Calculated properties

- Al2TeSe4 in No. 87: DFT (r2SCAN) κ_lat along the a axis at 300 K from the phonon Boltzmann equation in r2SCAN 3.61 W m⁻¹ K⁻¹, BTE-calculated b-direction phonon thermal conductivity κ_ph at 300 K in r2SCAN 3.61 W m⁻¹ K⁻¹, lattice thermal conductivity along the c axis at 300 K (BTE, r2SCAN) 5.94 W m⁻¹ K⁻¹, phonon mean free path at 50% cumulative lattice thermal conductivity at 300 K (BTE, r2SCAN) 47.3 nm, direction-averaged phonon thermal conductivity of the isotopically pure crystal at 300 K from the Boltzmann transport equation with r2SCAN 4.48 W m⁻¹ K⁻¹, proportion of heat-carrying phonon scattering due to four-phonon interactions in an r2SCAN BTE calculation at 300 K 7.5 %
- Tb2Rh6Si in No. 225, (211) face: DFT (r2SCAN) surface formation energy 2.1 J/m²
- CaGd4O7 in No. 12: DFT (r2SCAN) ρ_calc 7.23 g/cc, energy relative to competing phases 41 meV/atom, cohesion energy 6.77 eV atom⁻¹
- MgCd2Te3 in No. 36: DFT (r2SCAN) bulk modulus B_0 39 GPa
- SrGaGe in No. 194, (10-13) face: r²SCAN+rVV10 E_vac − E_F 3.5 eV
- HfSnO4 in No. 65: r²SCAN, quasi-harmonic to first order mean linear thermal expansion coefficient at 300 K from r2SCAN 3.2 ppm/K, r2SCAN average linear TEC in the range 300–1000 K 4.4 ppm/K, r2SCAN Grüneisen parameter γ at 300 K 0.80, r2SCAN thermal pressure coefficient at 300 K 2.02 MPa/K, α_a (300 K, r2SCAN) 2.1 ppm/K, r2SCAN b-axis CTE at 300 K 2.7 ppm/K
- Sc4TiN5 in No. 139, (001) face: DFT (r2SCAN) surface formation energy 1.3 J/m²
- MnFeAl4 in No. 123: DFT (r2SCAN) net spin moment 0.0 Bohr magnetons per atom
- Cs3BiO3 in P213: hybrid DFT (HSE06) calculated E_g (direct) 4.33 eV
- BaLa2O4 in Pnma: DFT (r2SCAN) net spin moment 0.0 Bohr magnetons per atom
- NaInSi2O6 in C2/c: DD-r²SCANH with spin-orbit coupling calculated E_g 7.8 eV
- zinc indium telluride (ZnIn2Te4) in No. 82: DFT (r2SCAN) ρ_calc 5.56 g/cc, energy relative to competing phases -15 meV/atom, cohesion energy 2.69 eV atom⁻¹ [expt.: density = 5.83 g/cm³ (defect chalcopyrite)]